[RPBE//rev-vdW-DF2] MoOI2* on Si-terminated t-MoSi2(112) (remark: the same calculation in rev-vdW-DF2 missed its lab check on binding energies; some starts fell apart, so it may be short-lived): harmonic free energy of adsorption at 10 Pa (200 °C) = -1.40 eV, harmonic free energy of adsorption at 10 Pa (300 °C) = -1.08 eV, harmonic free energy of adsorption at 10 Pa (400 °C) = -0.77 eV
[optB88-vdW//rev-vdW-DF2] BHCl2_ads on rhodium (211) (remark: the same calculation in rev-vdW-DF2 missed its lab check on binding energies; some starts fell apart, so it may be short-lived): harmonic free energy of adsorption at 10 Pa (200 °C) = -0.72 eV, harmonic free energy of adsorption at 10 Pa (300 °C) = -0.46 eV, harmonic free energy of adsorption at 10 Pa (400 °C) = -0.21 eV